Simulation summary

orthorhombic Pd4Ni2Ge2Si (Amm2, #38), neutral Pd_Si defect, 36-atom supercell, referenced to the pure elements | r2SCAN+rVV10 | defect formation enthalpy ΔH_f 4.05 eV
rhombohedral HfWTi3C5 (R3m, #160), neutral v_Ti defect (site 3 of 3), 40-atom supercell, referenced to the pure elements | TM (remark: doubtful: it includes the strain energy of another functional's geometry) | defect formation enthalpy ΔH_f 9.34 eV
orthorhombic RhCo2Ni3Al6 (Amm2, #38), neutral Al_Ni defect (site 2 of 3), 24-atom supercell, referenced to the pure elements | HSE06 hybrid DFT (remark: doubtful: it includes the strain energy of another functional's geometry) | defect formation enthalpy ΔH_f 0.85 eV
rhombohedral Ba4SrTe5 (R-3m, #166), neutral F_i defect, 30-atom supercell, referenced to the pure elements | PBEsol+D3(BJ) (remark: doubtful: it includes the strain energy of another functional's geometry) | defect formation enthalpy ΔH_f -3.02 eV
hexagonal RaThN2 (P6_3/mmc, #194), neutral Ar_i defect, 32-atom supercell, referenced to the pure elements | DFT (PBEsol) | defect formation enthalpy ΔH_f 5.58 eV
cubic TaRhCuGa (F-43m, #216), neutral Ga_Cu defect, 32-atom supercell, referenced to the pure elements | r2SCAN meta-GGA | defect formation enthalpy ΔH_f 0.53 eV
monoclinic Pb4Se3Te (C2/m, #12), neutral Te_Pb defect (site 1 of 5), 32-atom supercell, referenced to the pure elements | DFT (PBEsol) | defect formation enthalpy ΔH_f 1.81 eV
rhombohedral LiNi2IO6 (R3, #146), neutral I_Li defect, 40-atom supercell, referenced to the pure elements | DFT (PBEsol) | defect formation enthalpy ΔH_f 5.22 eV
monoclinic Fe5Ni6Si (C2/m, #12), neutral v_Ni defect (next to 7 Fe, 4 Ni and 1 Si), 24-atom supercell, referenced to the pure elements | BEEF-vdW (remark: doubtful: it includes the strain energy of another functional's geometry) | defect formation enthalpy ΔH_f 1.61 eV
orthorhombic Sc6Ru5Ge (Immm, #71), neutral Sc_Ru defect (site 2 of 3), 24-atom supercell, referenced to the pure elements | DFT (PBEsol) | defect formation enthalpy ΔH_f 1.44 eV
Rb2CrH5 (P4/mmm), neutral Cr vacancy, 32-atom cell, from the pure elements | PET-OMat-S (machine-learned potential) (remark: not the ground state) | defect formation enthalpy ΔH_f 0.29 eV
tetragonal SrPdRhGe2 (I-4m2, #119), neutral Ge_Pd defect, 25-atom supercell, referenced to the pure elements | r2SCAN meta-GGA | defect formation enthalpy ΔH_f 1.53 eV
rhombohedral MgFeSn2O6 (R3, #146), neutral v_Sn defect (site 1 of 2), 40-atom supercell, referenced to the pure elements | r2SCAN+rVV10 (remark: doubtful: it includes the strain energy of another functional's geometry) | defect formation enthalpy ΔH_f 0.63 eV
In6N5As (Cm), neutral In vacancy (site 3 of 4), 36-atom cell, from the pure elements | HSE06 hybrid DFT (remark: doubtful: it includes the strain energy of another functional's geometry) | defect formation enthalpy ΔH_f 2.25 eV
monoclinic Sn4Ge3Si9 (Pm, #6), neutral Ge_i defect, 32-atom supercell, referenced to the pure elements | r2SCAN+rVV10 (remark: doubtful) | defect formation enthalpy ΔH_f 3.40 eV
tetragonal NbPd5Zn (P4/mmm, #123), neutral v_Zn defect, 28-atom supercell, referenced to the pure elements | PET-MAD-S 1.6 (machine-learned potential) | defect formation enthalpy ΔH_f 2.12 eV
Zr3S2Se3Te, neutral Se_Zr defect (next to 1 S, 4 Se and 1 Te) in a sheet, 27-atom supercell, referenced to the pure elements | SevenNet-l3i5 (machine-learned potential) | defect formation enthalpy ΔH_f 4.57 eV
trigonal In5AlAs5Sb (P3m1, #156), neutral v_As defect (site 5 of 5), 36-atom supercell, referenced to the pure elements | OFR2 (remark: doubtful: it includes the strain energy of another functional's geometry) | defect formation enthalpy ΔH_f 2.91 eV
monoclinic Cd3ZnSSe3 (Pm, #6), neutral S_Se defect (site 3 of 3), 32-atom supercell, referenced to the pure elements | r2SCAN meta-GGA | defect formation enthalpy ΔH_f -0.20 eV
rhombohedral MgCd6Se6Te (R3m, #160), neutral Mg_Cd defect (site 5 of 6), 42-atom supercell, referenced to the pure elements | r2SCAN meta-GGA | defect formation enthalpy ΔH_f -1.37 eV
monoclinic TiRu6Si5 (C2/m, #12), neutral v_Si defect (site 1 of 3), 36-atom supercell, referenced to the pure elements | r2SCAN+SOC (remark: doubtful: it includes the strain energy of another functional's geometry) | defect formation enthalpy ΔH_f 1.31 eV
Ba3Zr2TaO9 (P-3m1), neutral Ba-on-Zr antisite, 30-atom cell, from the pure elements | DFT-LDA (remark: doubtful: it includes the strain energy of another functional's geometry) | defect formation enthalpy ΔH_f 2.43 eV
tetragonal PbGe3 (P-4m2, #115), neutral Pb_i defect, supercell of 32 atoms, under germanium-rich conditions | SevenNet-l3i5 (machine-learned potential) (remark: doubtful: the cells may differ in a second way, such as a distortion that only some of them made, so their differences needn't come from the stated change) | defect formation enthalpy ΔH_f 0.56 eV
orthorhombic GeAl2O4 (Ama2, #40), neutral v_O defect (site 3 of 3), 42-atom supercell, referenced to the pure elements | DFT-LDA (remark: doubtful: it includes the strain energy of another functional's geometry) | defect formation enthalpy ΔH_f 6.36 eV
IrNi5 (P-62m), neutral Ni vacancy (next to 3 Ir and 9 Ni), 36-atom cell, Ir-rich | r2SCAN meta-GGA | defect formation enthalpy ΔH_f 1.48 eV
TaPdNiTe3, neutral v_Te defect (next to 3 Pd and 1 Ta) in a sheet, 36-atom supercell, referenced to the pure elements | DFT (PBEsol) | defect formation enthalpy ΔH_f 2.00 eV
tetragonal Pd9Ni2Au (P4/mmm, #123), neutral Pd_Au defect, 48-atom supercell, referenced to the pure elements | MACE-MPA-0 (machine-learned potential) | defect formation enthalpy ΔH_f 0.13 eV
Y5CS5 (P-1), neutral C interstitial, 33-atom cell, from the pure elements | HSE06 hybrid DFT (remark: doubtful: it includes the strain energy of another functional's geometry) | defect formation enthalpy ΔH_f -0.33 eV
Y3NiAl3 (P-1), neutral Al vacancy (next to 2 Al and 3 Ni), 28-atom cell, from the pure elements | r2SCAN meta-GGA | defect formation enthalpy ΔH_f 2.27 eV
PdNi3B2 (Fmm2), neutral Pd vacancy, 36-atom cell, from the pure elements | MACE-MPA-0 (machine-learned potential) | defect formation enthalpy ΔH_f 1.01 eV
monoclinic MgZr3Pt2PdIn2 (Cm, #8), neutral v_Zr defect (13-fold site), 27-atom supercell, referenced to the pure elements | r2SCAN+SOC (remark: doubtful: it includes the strain energy of another functional's geometry) | defect formation enthalpy ΔH_f 2.75 eV
cubic SrCu3O4 (Pm-3n, #223), neutral v_Cu defect, 32-atom supercell, referenced to the pure elements | DFT (PBEsol) | defect formation enthalpy ΔH_f 0.88 eV